Calculated properties

r²SCAN+rVV10 gives the reaction O-Pd(acac)* + HCOOH → O-Pd(O2CH)* + Hacac (co-reactant's ligand exchange; following O-H* + Pd(acac)2 → O-Pd(acac)* + Hacac; the grafted Pd is bonded to one O and one OH of the surface) on α-cristobalite SiO2(101) surface with 4.9 single silanol groups/nm² (1.63 nm² supercell) a ΔZPE (adsorbed reactants → transition state) of -0.10 eV, a ΔZPE‡ relative to the separated reactants of -0.07 eV and a zero-point vibrational energy (ZPVE) correction to the adsorption energy prior to reaction of 0.03 eV.

r²SCAN+rVV10 gives the reaction GeH3CH3(g) → GeH2CH3* + H* (dissociative adsorption) at neighbouring atoms of two dimers in one row (bare Ge and bare Ge) on adsorbate-free Ge(001)-(2×1) (2.56 nm² surface cell) a zero-point vibrational energy (ZPVE) correction to the barrier height, measured from the adsorbed state of -0.07 eV, a zero-point correction to ETS, with the separated reactants as the zero of energy of -0.05 eV, a ZPE contribution to the adsorption energy of the precursor state before reaction of 0.01 eV and a ΔE_ZPE of the product state, referenced to the separated reactants of 0.02 eV.

r²SCAN+rVV10 gives the etch step (*N)2(*NH)SiH + HF(g) + NH3(g) → (*N)2SiHF···*NH2 + NH3(g) (HF adding across the Si-N back bond (to *NH), with NH3 as the proton's relay) on β-Si3N4(0001) surface with 6.0 Si-H and 6.0 NH groups per nm² (1.50 nm² surface cell) a ZPE correction to Ea (adsorbed state → TS) of 0.00 eV, a ZPE correction to ETS (referenced to the separated reactants) of 0.16 eV, a ΔZPE for co-adsorption of both molecules prior to reaction of 0.16 eV and a ZPVE term in ΔEr (sep. reactants → sep. products) of 0.17 eV.

r²SCAN+rVV10 predicts that the ligand transfer F* + AlCl2(CH3) → Cl* + AlFCl(CH3), which hands Cl to a top Hf atom (originally bonded to 5 F and 3 O) on fluorinated (-111) facet of m-HfO2 carrying 18.3 F per square nanometre (1.31 nm² surface cell) (remark: other bonds change too; the starting site has a lower form; the surface is metastable, as it has a lower form) has a ΔZPE of activation from the adsorbed state of -0.01 eV, a ZPE(TS) − ZPE(separated reactants) of 0.04 eV and a zero-point correction to ΔEr, non-interacting reactants to non-interacting products of 0.01 eV.